First-principles data

compound	symmetry	theory	result
SrTiSb	I4/mmm, no. 139	MACE-MPA-0 (machine-learned potential)	stiffness matrix element C44 29.51 GPa; ν (Hill average) 0.226; polycrystalline P-wave velocity 3.800 km/s; v_t (polycrystal) 2.262 km/s; Debye temperature from elastic wave velocities 246.6 K
MgZnIn	F-43m, no. 216	PBEsol	stiffness matrix element C44 30.90 GPa; directionally averaged bare plasma frequency 7.187 eV; mean ρ_0 × λ over crystal directions 11.14 10⁻¹⁶ Ω m²; ν (Hill average) 0.273; polycrystalline P-wave velocity 4.090 km/s; v_t (polycrystal) 2.287 km/s
K2RbYI6	R3	PET-MAD-S 1.6 (machine-learned potential)	stiffness matrix element C44 4.98 GPa; ν (Hill average) 0.353; polycrystalline P-wave velocity 2.101 km/s; v_t (polycrystal) 1.001 km/s; Debye temperature from elastic wave velocities 91.38 K
Ba3Sc4O9	R-3m, no. 166	rigid-ion Morse (force field)	stiffness matrix element C44 45.67 GPa; ν (Hill average) 0.288; polycrystalline P-wave velocity 6.420 km/s; v_t (polycrystal) 3.502 km/s; Debye temperature from elastic wave velocities 476.0 K